Formula; System; Method; Remark; Result
RuH2(PF3)3 adsorbed on Ru(0001) precovered with 5.7 CO per nm²; 1.59 nm² cell; optB88-vdW//rev-vdW-DF2; the same calculation in rev-vdW-DF2 missed its lab check on clean surfaces; energy of formation from Ru(s), HF(g), PH₃(g) and H₂(g) -8.53 eV
CHCHCHCHCHCH on Rh(111); -; r2SCAN+rVV10//rev-vdW-DF2; "the same calculation in rev-vdW-DF2 missed its lab check; the slab's lower magnetic state isn't used"; formation energy (reference species: CH₄(g), H₂(g)) 5.27 eV
AlCp adsorbed on Al/Ni-terminated NiAl(110); -; RPBE//rev-vdW-DF2; the same calculation in rev-vdW-DF2 missed its lab check; "formation energy (against AlCp(g)) -1.71 eV; formation energy E_f with respect to solid aluminum and gaseous CH₄ and H₂ 5.51 eV"
TaHCp adsorbed on Si-terminated TaSi2(10-12); -; rev-vdW-DF2; this method missed its lab check; formation energy E_f with respect to solid tantalum and gaseous CH₄ and H₂ 3.14 eV
one Cl atom replacing one O atom in a-InGaZnO₄ at a reduced density of 4.75 g/cm³; Fermi level at the conduction band edge, reference states ½Cl₂ and ½O₂, oxygen site with original nearest neighbors Zn (2.06 Å) and In (2.07, 2.09 Å); HSE06 (relaxed in HSE06); "a learned potential made the glass; not checked against measurements; one site in one model"; energy of formation for charge state +1 0.91 eV
oxygen vacancy in amorphous mixed In–Zn oxide, metal ratio In:Zn = 1:3; site-averaged, EF at the CBM, relative to ½O₂; HSE; "a learned potential made the glass; not checked against measurements; some of its traps are shallow in r2SCAN, and may ionise in a larger cell"; energy of formation for charge state 0 3.41 eV
SiI on Mo(321); -; RPBE//rev-vdW-DF2; the same calculation in rev-vdW-DF2 missed its lab check; formation energy taking SiH₄(g), HI(g) and H₂(g) as reference states -1.78 eV
CHCHCHCHC adsorbed on the (010) surface of NiSi with mixed Ni/Si termination (lattice parameters b < a < c); -; RPBE//rev-vdW-DF2; "the same calculation in rev-vdW-DF2 missed its lab check; the surface itself rearranges"; formation energy (reference species: CH₄(g), H₂(g)) 6.30 eV
interstitial oxygen in amorphous indium gallium zinc oxide (In:Ga:Zn = 2:1:1); at a site where it rests at charge 0 as a peroxide ion, with O bonded to Zn at 2.09 Å, Zn at 2.13 Å, In at 2.36 Å, and O bonded to Ga at 1.95 Å, Zn at 2.08 Å, In at 2.36 Å, Fermi level at the conduction band minimum, against ½O2; HSE; "a learned potential made the glass; not checked against measurements, and a related check on crystals missed; one site in one model"; energy of formation for charge state 0 0.92 eV
NH2 adsorbed on Si/Ti-terminated C54-TiSi2(131) (axes a < b < c); -; rev-vdW-DF2; this method missed its lab check; formation energy (reference species: NH₃(g), H₂(g)) -1.11 eV
SiH₂SiH₂ surface species on an WSi₂(112) slab (tetragonal, Si-terminated); -; optB88-vdW//rev-vdW-DF2; "the same calculation in rev-vdW-DF2 missed its lab check; some starts fell apart, so it may be short-lived"; formation energy (reference species: SiH₄(g), H₂(g)) -1.16 eV
F on O's site in amorphous In-Ga-Zn oxide (In:Ga:Zn = 1:1:2); at an O site originally bonded to Zn at 1.98 Å, In at 2.11 Å, Zn at 2.13 Å, In at 2.21 Å, Fermi level at the conduction band minimum, against ½F2 and ½O2; HSE; "a learned potential made the glass; not checked against measurements; one site in one model"; "energy of formation for charge state +1 -0.68 eV; energy of formation for charge state -1 1.45 eV"